Simulation summary

Task: estimate the r2SCAN+SOC result for Hf$_\text{Ti}$ in Ti$_{4}$Cu$_{3}$O$_{12}$ (Im$\bar{3}$) (1 in 8).
Answer: mean density of states in a window of roughly ±0.4 eV centred on E$_{F}$ 0.303 states/eV per atom

Q: What does r2SCAN meta-GGA give for Hf$_{5}$TiRh$_{8}$In$_{2}$ (P2/m)?
A: The mean density of states in a window of roughly ±0.4 eV centred on E$_{F}$ is 0.657 states/eV per atom and the E$_{mix}$ (ref. Hf$_{3}$Rh$_{4}$In and Ti$_{3}$Rh$_{4}$In, both R$\bar{3}$m) is 2.425 meV atom⁻¹.

Task: estimate the HSE06 hybrid DFT result for Sc2Pt3Al (R-3m).
Answer: mean density of states in a window of roughly ±0.4 eV centred on E$_{F}$ 0.370 states/eV per atom

Q: What does r2SCAN meta-GGA give for Ni$_\text{Au}$ (site 2 of 3) in Sr$_{2}$Au$_{4}$CuSi$_{3}$ (P$\bar{4}$m2) (1 in 12)?
A: The mean density of states in a window of roughly ±0.4 eV centred on E$_{F}$ is 0.349 states/eV per atom.

Task: estimate the SOGGA result for Sc$_\text{Ti}$ (next to 12 Nb and 2 Ti) in Ti$_{3}$Nb$_{13}$ (Amm2) (1 in 6).
Answer: mean density of states in a window of roughly ±0.4 eV centred on E$_{F}$ 1.482 states/eV per atom

Q: What does HSE12s give for neutral V$_\text{In}$ (next to 6 Pt) in La$_{2}$Pt$_{3}$NiIn$_{2}$ (P3m1) (32-atom cell)?
A: The mean density of states in a window of roughly ±0.4 eV centred on E$_{F}$ is 0.425 states/eV per atom.

Task: estimate the HSE06 hybrid DFT result for a neutral P vacancy in YCuP (P63/mmc) (24-atom cell).
Answer: mean density of states in a window of roughly ±0.4 eV centred on E$_{F}$ 0.418 states/eV per atom

Q: What does HISS give for Au substituting for Ni in NiGa5 (I4/mcm) (1 in 4) (remark: doubtful)?
A: The mean density of states in a window of roughly ±0.4 eV centred on E$_{F}$ is 0.170 states/eV per atom.

Task: estimate the HSE06 hybrid DFT result for V$_{6}$PtGa (Pm$\bar{3}$).
Answer: mean density of states in a window of roughly ±0.4 eV centred on E$_{F}$ 0.690 states/eV per atom

Q: What does r2SCAN+SOC give for substitutional vanadium in Ru (1 in 36)?
A: The mean density of states in a window of roughly ±0.4 eV centred on E$_{F}$ is 0.798 states/eV per atom.

Task: estimate the r2SCAN+SOC result for In substituting for Al (site 2 of 2) in NbPt12Al3 (P4/mmm) (1 in 6).
Answer: mean density of states in a window of roughly ±0.4 eV centred on E$_{F}$ 0.444 states/eV per atom

Q: What does r2SCAN meta-GGA give for Ni$_\text{Pt}$ (site 1 of 3) in Pt$_{5}$Al (Cmmm) (1 in 30)?
A: The mean density of states in a window of roughly ±0.4 eV centred on E$_{F}$ is 0.655 states/eV per atom, the spin polarisation in the vicinity of the Fermi level is -4.76 %, the total spin moment m$_{s}$ of the cell is 2.067 Bohr magnetons and the maximum spin magnetic moment on a single atom is 0.944 Bohr magnetons.

Task: estimate the vdW-DF result for Co$_{7}$Pd$_{2}$Ni (P3m1).
Answer: mean density of states in a window of roughly ±0.4 eV centred on E$_{F}$ 0.969 states/eV per atom, spin polarisation in the vicinity of the Fermi level -63.24 % and maximum spin magnetic moment on a single atom 1.742 Bohr magnetons

Q: What does r2SCAN meta-GGA give for TmH$_{3}$ (P6$_{3}$/mmc)?
A: The mean density of states in a window of roughly ±0.4 eV centred on E$_{F}$ is 0.468 states/eV per atom, the spin polarisation in the vicinity of the Fermi level is -92.45 % and the maximum spin magnetic moment on a single atom is 1.815 Bohr magnetons.

Q: What does DFT (PBEsol) give for neutral hydrogen at an interstitial site in tantalum tungsten molybdenum phosphide Ta₂WMoP₄ (No. 187) (32-atom simulation cell)?
A: The mean density of states in a window of roughly ±0.4 eV centred on E$_{F}$ is 0.407 states/eV per atom.

Task: estimate the DFT (PBEsol) result for Ti5Ta5W2 (C2/m).
Answer: mean density of states in a window of roughly ±0.4 eV centred on E$_{F}$ 1.364 states/eV per atom

Task: estimate the DFT (PBEsol) result for Mn$_\text{Ta}$ (site 2 of 2) in TaZn$_{3}$ (P6$_{3}$/mmc) (1 in 12).
Answer: mean density of states in a window of roughly ±0.4 eV centred on E$_{F}$ 0.374 states/eV per atom, spin polarisation in the vicinity of the Fermi level 5.13 %, total spin moment m$_{s}$ of the cell 1.875 Bohr magnetons and maximum spin magnetic moment on a single atom 2.530 Bohr magnetons

Q: What does r2SCAN+SOC give for Sr substituting for Y in CaYIn6 (P4/mmm) (1 in 4)?
A: The mean density of states in a window of roughly ±0.4 eV centred on E$_{F}$ is 0.448 states/eV per atom.

Q: What does HSE12s give for neutral Hf$_\text{Zr}$ (site 1 of 2) in Hf$_{3}$Zr$_{2}$C$_{3}$N$_{2}$ (P1) (30-atom cell)?
A: The mean density of states in a window of roughly ±0.4 eV centred on E$_{F}$ is 0.182 states/eV per atom.

Q: What does r2SCAN meta-GGA give for Pb$_\text{Ga}$ in Cr$_{6}$GaGe (Pm$\bar{3}$) (1 in 4)?
A: The mean density of states in a window of roughly ±0.4 eV centred on E$_{F}$ is 0.729 states/eV per atom.

Q: What does DFT-LDA give for neutral Sn$_\text{Mn}$ in BaMn$_{2}$Sn$_{2}$ (I4/mmm) (25-atom cell)?
A: The mean density of states in a window of roughly ±0.4 eV centred on E$_{F}$ is 0.696 states/eV per atom, the spin polarisation in the vicinity of the Fermi level is -3.23 %, the total spin moment m$_{s}$ of the cell is 4.262 Bohr magnetons and the maximum spin magnetic moment on a single atom is 3.320 Bohr magnetons.

Task: estimate the TM result for Pb$_\text{Mg}$ in Sr$_{2}$MgAg (Fm$\bar{3}$m) (1 in 8).
Answer: mean density of states in a window of roughly ±0.4 eV centred on E$_{F}$ 0.798 states/eV per atom

Task: estimate the r2SCAN meta-GGA result for Nb$_\text{Mn}$ in rock salt MnN (1 in 16) (remark: not the ground state).
Answer: mean density of states in a window of roughly ±0.4 eV centred on E$_{F}$ 0.371 states/eV per atom, spin polarisation in the vicinity of the Fermi level 42.81 %, total spin moment m$_{s}$ of the cell 55.38 Bohr magnetons and maximum spin magnetic moment on a single atom 3.546 Bohr magnetons

Q: What does r2SCAN+D3(BJ)+SOC give for Sr$_{4}$Ca$_{6}$PdIr$_{3}$ (P1)?
A: The mean density of states in a window of roughly ±0.4 eV centred on E$_{F}$ is 0.473 states/eV per atom.

Task: estimate the HSE06 hybrid DFT result for Nb$_\text{V}$ (site 2 of 2) in V$_{2}$WMoSi$_{8}$ (P2/m) (1 in 4).
Answer: mean density of states in a window of roughly ±0.4 eV centred on E$_{F}$ 0.253 states/eV per atom

Task: estimate the HSE06 hybrid DFT result for Al substituting for Hg in Cs2HgF5 (P4/mmm) (1 in 4) (remark: doubtful: the cells may differ in a second way, such as a distortion that only some of them made, so their differences needn't come from the stated change).
Answer: mean density of states in a window of roughly ±0.4 eV centred on E$_{F}$ 0.253 states/eV per atom

Task: estimate the DFT-LDA result for neutral Mg$_\text{Zr}$ in MgZr$_{3}$N (Pm$\bar{3}$m) (35-atom cell).
Answer: mean density of states in a window of roughly ±0.4 eV centred on E$_{F}$ 0.565 states/eV per atom

Task: estimate the DFT-LDA result for YHfCu$_{10}$ (Pmmm).
Answer: mean density of states in a window of roughly ±0.4 eV centred on E$_{F}$ 0.598 states/eV per atom

Q: What does DFT (PBEsol) give for Bi$_\text{Pb}$ in Heusler ScPd$_{2}$Pb (12.5% Bi)?
A: The mean density of states in a window of roughly ±0.4 eV centred on E$_{F}$ is 0.478 states/eV per atom.

Q: What does r2SCAN+rVV10 give for neutral O$_\text{i}$ in Nb$_{10}$Sn$_{7}$ (P$\bar{3}$1m) (34-atom cell)?
A: The mean density of states in a window of roughly ±0.4 eV centred on E$_{F}$ is 0.602 states/eV per atom.

Task: estimate the TM result for neutral Rh$_\text{i}$ in SrRhCoO$_{6}$ (P312) (27-atom cell) (remark: doubtful: the average over energy may be far from the value at the Fermi level itself, and can even change the other way).
Answer: mean density of states in a window of roughly ±0.4 eV centred on E$_{F}$ 0.528 states/eV per atom and spin polarisation in the vicinity of the Fermi level -24.23 %

Q: What does HSE06 hybrid DFT give for C$_\text{N}$ (next to 1 Nb, 3 Ta and 2 V) in Ta$_{2}$NbVN$_{4}$ (Pmm2) (1 in 16)?
A: The mean density of states in a window of roughly ±0.4 eV centred on E$_{F}$ is 0.186 states/eV per atom.